Calculated properties

crystal & symmetry & case & theory & remark & energy relative to the P63/mmc structure [meV/atom] \\
\hline
HfN & No. 186 & - & PET-OMAD-S (machine-learned potential) & - & 377.9 \\
rhombohedral graphite (C) & - & started as R-3m (form 2) & PET-OMat-S (machine-learned potential) & doubtful: it includes the strain energy of another functional's geometry & -0.24 \\
CuSe & No. 194 & started as NiAs type & PBEsol+D3(BJ) & doubtful: it includes the strain energy of another functional's geometry & -53.86 \\
beta-Sn & - & - & SevenNet-l3i5 (machine-learned potential) & - & 38.16 \\
cubic BaZrO3 & Pm-3m & started as R3m & optB86b-vdW & doubtful: it includes the strain energy of another functional's geometry & -66.78 \\
MgO & No. 223 & - & DFT-PBEsol & - & 134.2 \\
rock-salt BN & - & - & non-SCC DFTB+LJ (tight binding) & doubtful: it includes the strain energy of another functional's geometry & 2879 \\
δ′-NbN & No. 194 & started as NiAs type & MS2 & doubtful: it includes the strain energy of another functional's geometry & 156.8 \\
SrO & No. 194 & started as wurtzite & MACE-MPA-0 (machine-learned potential) & - & -26.72 \\
WC-type VN & No. 187 & - & PET-OMat-S (machine-learned potential) & - & -68.30 \\
PtBi & No. 221 & - & DFT-PBE & doubtful: it includes the strain energy of another functional's geometry & 233.0 \\
TiZn$_{2}$ & No. 227 & started as R32 & PET-OMat-S (machine-learned potential) & - & 0.82 \\